r²SCAN + one-dimensional multiphonon theory with HSE06 coupling predicts that C on Si's site next to a vacancy of Si in 4H-SiC (space group P63mc) (on the hexagonal site of Si and the quasi-cubic site of Si, net spin 2 μB at charge 0 and 3 μB at charge -1, in a metastable form at charge 0) (remark: may be a broken-symmetry spin state; the spin is unsure; other routes probably dominate; such values missed their lab check badly, and real capture can be far faster) has a direct multiphonon hole capture cross-section at 300 K, charge state -1 of 5.2e-17 cm².